Simulation summary

hybrid DFT (HSE06) run on monoclinic ZrO2, complex of H at an interstitial site and a La dopant on a Zr site, charge +1, spin 1/2, about C1 symmetry, nucleus: La with 7 O at 2.29 to 2.45 Å and 1 H at 2.86 Å, part of the defect, 2.35 Å from the atom with the most spin (remark: a lower, rearranged state exists; the isotropic part lacks core polarization) finished: ¹³⁹La A-tensor principal component (smallest in magnitude) = 82.3 MHz, intermediate-magnitude principal value of the ¹³⁹La hyperfine tensor = 82.9 MHz, largest-magnitude principal value of the HFC tensor A(¹³⁹La) = 202 MHz
CCSD(T)//ωB97X-D3(BJ) run on gas-phase dissociative ionization e⁻ + TeCl(OtBu) → TeCl⁺ + OtBu + 2 e⁻ (remark: not checked against measurements) finished: reaction threshold energy from thermochemistry at 0 K = 11.27 eV
harmonic transition-state theory on rev-vdW-DF2 run on CH3CHCH2(ads) → CH2CHCH2(ads) + H(ads) on Ir(211) at a CO precoverage of 7.3 nm⁻², simulation cell of 1.09 nm² in the surface plane (remark: this method missed its lab check on clean surfaces' barriers; the layer rearranges into a higher form than its reference, and a lower one may exist; the layer has a lower arrangement that the search missed; the barrier may be too high, as the path starts above the reactants' lowest state) finished: lg(k_fwd/s⁻¹) at 200 °C = 9.0, lg(k_fwd/s⁻¹) at 300 °C = 9.6, lg(k_fwd/s⁻¹) at 400 °C = 10.0
DFT (r2SCAN) run on interstitial carbon close to the interface of SiO2 with the (1-100) face of 4H-SiC, 4H-SiC side of interface 2, 6.2 Å deep, C_1Si_2 in the +2 state, Si_4 in the -2 state (remark: one site in one model; the same calculation in HSE06 missed its lab check) finished: E(+2/+1) − E_V in terms of the 4H-SiC valence band edge = 0.45 eV, E(+1/0) − E_V in terms of the 4H-SiC valence band edge = 1.12 eV
ωB97X-D3(BJ) run on the transition state of the gas-phase protolysis Ru(CH3)Cp(CO)2 + CH3OH → Ru(CH3O)Cp(CO)2 + CH4, singlet path, step 2 of 2 finished: imaginary-mode wavenumber (magnitude) = 58 1/cm, C···O separation in the additional bonding contact between the reactants = 1.41 Å, order of the additional carbon-oxygen bond between the two reacting species from Mayer analysis = 0.77, Hirshfeld group charge Q of the atoms originating from the first reactant = -0.02 e
ωB97M-V/SMD//B3LYP-D4 run on the aqueous cleavage of the Si-Ge bond of SiH-Ge at a corner of a ten-atom cage cut from silicon and capped with H, as on a (111) face, with Si elsewhere (a cluster model of SiGe) by HF2⁻, 3 further explicit waters, etchant at 1 mol/L, associative path (remark: this method missed its lab check; no saddle was found, so a constrained structure stands in for it) finished: Gibbs free energy change ΔG on going from the separated reactants to the second TS (Si–Ge scission) at 25 °C = 87.4 kJ mol⁻¹
r²SCAN on HSE06 geometries run on Si, complex of a Si interstitial and substitutional Bi, charge 0, spin 1/2, about Cs symmetry, nucleus: Si with 4 Si at 2.29 to 2.36 Å, 3.69 Å from the atom with the most spin, mean of 2 alike (remark: the isotropic part lacks core polarization) finished: isotropic part of the ²⁹Si hyperfine tensor = -35.1 MHz, anisotropic part b of the silicon-29 hyperfine interaction (where A∥ = a + 2b) = -1.59 MHz
DFT (PBEsol) run on diffusion of the pair of substitutional Ti and a vacancy on Si sites in bulk fluorite NiSi2 (remark: not checked against measurements) finished: diffusion barrier = 1.24 eV
optB86b-vdW on r²SCAN geometries run on Al3Sc intermetallic (No. 221), K dopant on a Sc site (remark: not checked against measurements) finished: defect formation energy of dissolved K, chemical potentials fixed by bulk K and bulk Sc = 3.71 eV
hybrid DFT (HSE06) run on alpha-Al2O3 (R-3c), C on Al's site next to Zr on Al's site, charge +1, spin 1/2, about C3 symmetry, nucleus: Zr with 6 O at 2.00 to 2.10 Å, part of the defect, 3.07 Å from the atom with the most spin (remark: this charge is never the stable one; the isotropic part lacks core polarization) finished: axial hyperfine parameter b of ⁹¹Zr (defined by A∥ = a + 2b) = -0.44 MHz
rev-vdW-DF2 run on one Nb atom replacing one Si atom 2.7 Å under the Si-terminated (011) face of IrSi, crystal axes b, a, c in order of increasing length (remark: this method missed its lab check on pure metals; a whole plane shifted sideways, so it may depend on the slab's size) finished: substitution energy of Nb for Si relative to bulk Nb and bulk Si = 0.76 eV
r²SCAN+rVV10 run on polar orthorhombic (Pca21) HfO2 with Ce on 6.25% of the cation sites, (001) film at +1% biaxial strain, one quasi-random Hf30Ce2O64 cell, uniform polarization reversal with oxygen crossing the cation planes, through Pbcm finished: anion switching displacement relative to the cations (mean) = 0.719 Å, anion effective charge Z_eff averaged over its displacement = -2.08 e
RPBE run on CrSi2 (chromium silicide) (No. 180), C40 structure, (11-21)[1-100] shear, all other stress components relaxed (remark: not checked against measurements) finished: engineering shear strain at peak shear stress = 21 %
LAK on r²SCAN geometries run on amorphous mixed oxide of indium, gallium and zinc in the atomic proportions 1:4:1, Zn atom (bonded to 4 O; 2.86 Å from the defect) at interstitial H (charge -1; as a hydroxyl; nearest metals Ga at 2.3 Å, Zn at 2.6 Å, Ga at 2.6 Å, In at 2.8 Å and Zn at 2.9 Å) (remark: such values missed their lab check; a learned potential made the glass; metals trap two of the electrons, and in HSE06 such forms are almost never as stable as charge +1; includes a lasting rearrangement of the glass) finished: electric quadrupole interaction constant C_Q(⁶⁷Zn) = -25.6 MHz
rev-vdW-DF2 run on reaction Pt(CH3)3(Cp)* → Pt(CH2)(CH3)2(Cp)* + H* on Si-terminated PtSi(011) (axes b < a < c) precovered with 5.7 I per nm², simulation cell of 1.58 nm² in the surface plane (remark: this method missed its lab check on clean surfaces' barriers; it binds differently on the clean surface) finished: coverage-induced shift of the transition-state energy from its clean-surface value, both relative to the gas phase = 1.62 eV
r²SCAN + T-matrix and Boltzmann transport run on ZnO (zinc oxide), Ce dopant on a Zn site, q = +2, defect density 1×10²⁰ cm⁻³, RTA at 300 K, without phonon-carrier scattering (remark: this method missed its lab check on dopants that give free carriers; the defect's scattering is probably a little low) finished: cut-off frequency below which phonon modes account for 50% of the lattice heat conduction = 2.6 THz, MFP below which phonons contribute 50% of the lattice thermal conductivity = 29 nm
r²SCAN+rVV10 run on tetragonal (P42/nmc) ZrO2 with Ga on 3.12% of the cation sites and V on 3.12% of the cation sites, stress-free, one quasi-random Zr30GaVO64 cell finished: mean BEC of Ga = 3.39 e, mean BEC of Zr = 5.45 e, mean BEC of V = 4.92 e, mean BEC of O = -2.69 e
DD-PBE0 on HSE06 geometries run on quartz (SiO2) (No. 154), complex of a Sn dopant on a Si site and a P dopant on a Si site, charge 0, spin 1/2, about C1 symmetry, nucleus: O with 1 Si at 1.59 Å and 1 Sn at 1.97 Å, 1.97 Å from the atom with the most spin finished: a_iso(¹⁷O) = -50.4 MHz, electron–nuclear dipolar coupling constant T for ¹⁷O (A∥ = A_iso + 2T) = -4.08 MHz, eQV_zz/h at the ¹⁷O nucleus = -5.47 MHz, Voronoi spin population of the atom = 0.027 electrons
RPBE-D3//r²SCAN+rVV10 run on MoCl5 on fluorinated β-Ga2O3(010) (2.9 terminal F and 8.7 bridging F per nm²), adsorbed as the whole molecule, 0.73 per square nanometre (remark: not checked against measurements; the surface is metastable, as it has a lower form; at best metastable, as a reacted form is lower in r2SCAN+rVV10) finished: adsorbate binding energy E_b (more negative = stronger binding) = -1.26 eV
hybrid DFT (HSE06) run on orthorhombic Hf0.5Zr0.5O2(100) on amorphous SiO2, Si atom (bonded to 3 O at 1.63 to 1.70 Å and 1 Al at 2.53 Å; bonded to the added Al; at the interface) at an O vacancy with 2 Al in place of Hf and Zr beside it (charge -2; 1.0 Å into the orthorhombic Hf0.5Zr0.5O2 from the interface) in a stack (remark: one small model of the interface; the alloy is an ordered stand-in) finished: silicon partial atomic charge (IAO scheme, ground state) = 1.16 e
hybrid DFT (HSE06) run on interstitial carbon close to the interface of Al2O3 with the (0001) face of 4H-SiC, 4.0 Å into the amorphous Al2O3 from interface 2, the C face, (000-1), of 4H-SiC against Al2O3, bonded to 1 Al + 2 O at charge +2, bonded to 5 Al at charge -4 (remark: one site in one model; a metastable level; includes a wider rearrangement of the stack; not converged with the cell's size; its depth differs with its charge; this method missed its lab check) finished: E(-1/-2) − E_V in terms of the 4H-SiC valence band edge = 1.95 eV, -1/-2 transition level below the CBM of 4H-SiC = 1.19 eV, ε(-1/-2) − E_VBM, a-Al2O3 = 4.03 eV, trap depth below the conduction band of amorphous Al2O3, -1/-2 transition = 1.41 eV
rev-vdW-DF2//r²SCAN+rVV10 run on Rh(100) + 7.0 Cl/nm² (adsorbed on the bare surface), reaction HCl(g) → Cl(surface) + 1/2 H2(g), lateral cell area of 1.15 nm² (remark: r2SCAN+rVV10 missed its lab check; r2SCAN+rVV10's magnetism here may be an artefact) finished: integral reaction energy at this coverage, averaged from zero coverage = -1.26 eV
DFT (r2SCAN) run on amorphous In-Zn oxide (In:Zn = 1:2), O vacancy holding one H (charge 0; with one electron trapped on metals) (remark: not checked against measurements; a learned potential made the glass; such forms are almost never the stable ones; most sites may ionize in a larger cell) finished: second-moment width √M_2 of the whole EPR spectrum from In, Ga and H hyperfine couplings (mean value for 9 sites) = 184.2 mT, lowest root-mean-square width of the overall ESR hyperfine envelope from In, Ga and H nuclei among 9 sites = 6.8 mT, second-moment width √M_2 of the whole EPR spectrum from In, Ga and H hyperfine couplings (highest of 9 sites) = 548.3 mT, spread in overall ESR rms width from combined In, Ga and H hfs (1σ over 9 sites) = 173.1 mT
r²SCAN+rVV10 on r²SCAN geometries run on initially bare Cu(111), then modified (added O: 4.6 per nm²), recoil ejection of Cu from the surface, kick along the outward normal to the Cu atom, which has 9 Cu-Cu and 1 Cu-O bonds to the surface and lies 1.10 Å below the highest atom, 0.66 nm² cell at 0 K (remark: the same calculation in r2SCAN missed its lab check on differences between elements' cohesive energies) finished: energy to remove a neutral Cu atom to infinity without relaxation = 5.46 eV